Q: What does LDA give for InAlS3 [Cm] (-2% uniaxial strain along [010]) (remark: doubtful)?
A: The hole eff. mass (directional harmonic avg.) is 0.576 m₀.

Q: What does SevenNet-l3i5 (machine-learned potential) give for hafnium germanate [Cmmm] (remark: without LO-TO splitting)?
A: The highest-frequency Γ mode without LO–TO splitting is 758 1/cm.

Task: estimate the PBEsol result for Li2PbGeSe4 [I-4].
Answer: cell volume per atom 27 Å^3/atom

Task: estimate the PBE+D3(BJ) result for SnTiSe₃Te [P3m1].
Answer: calculated band gap Eg 0.0 eV

Task: estimate the PBE result for a two-dimensional crystal of BiLiCl₄.
Answer: hole eff. mass (directional harmonic avg.) 1.158 m₀

Task: estimate the r2SCAN result for SnPdCu [I4/mmm].
Answer: electronic DOS in a window of about ±0.2 eV centered on the Fermi energy 0.351 states/eV per atom

Q: What does MACE-MPA-0+D3(BJ) (machine-learned potential) give for NbKSe₃ [R3m]?
A: The C11 is 52.37 GPa, the C12 is 38.27 GPa, the C13 is 28.74 GPa, the C33 is 53.11 GPa and the C44 is 0.02 GPa.

Q: What does PBEsol give for InScY₂N₄ [Cm] ((001) in-plane biaxial strain of -1%)?
A: The unit-cell parameter a is 10.91 Å, the cell length b is 3.311 Å, the lattice constant c is 5.812 Å, the theoretical density is 6.300 g/cc, the mean nearest-neighbor separation is 2.280 Å and the distance from indium to the closest atom in its first coordination shell is 2.299 Å.

Task: estimate the PBE result for ZnBe₅ [P6/mmm] (remark: without LO-TO splitting).
Answer: highest-frequency Γ mode without LO–TO splitting 845 1/cm

Q: What does r2SCAN give for MoZrC2 [P3m1]?
A: The cell volume per atom is 13 Å^3/atom.

Task: estimate the r2SCAN result for ordered Si₀.₅Ge₂.₅Sb₄ [Pm].
Answer: E_f 0.3 eV per atom

Task: estimate the r2SCAN+rVV10 result for Rb2LiLuCl6 [R-3m].
Answer: hole eff. mass (directional harmonic avg.) 1.676 m₀

Q: What does PBE give for Ti2CSi [Pmmn] (at 3 GPa)?
A: The calculated band gap Eg is 0.0 eV.

Q: What does PBEsol give for Be₄TeO₇ [F4̄3m] (-1.5% biaxial strain parallel to (111), zero out-of-plane strain)?
A: The mean nearest-neighbor separation is 1.636 Å, the distance from tellurium to the closest atom in its first coordination shell is 1.916 Å and the longest Te–neighbour distance in the first coordination sphere is 1.917 Å.

Q: What does PBE give for chromium disilicide [I4/mmm] (remark: doubtful)?
A: The electronic DOS in a window of about ±0.2 eV centered on the Fermi energy is 0.103 states/eV per atom.

Task: estimate the PBE result for a two-dimensional crystal of In₂NCl.
Answer: unit-cell parameter a 3.634 Å, cell length b 11.05 Å, mean nearest-neighbor separation 2.209 Å and thickness excluding van der Waals radii 5.731 Å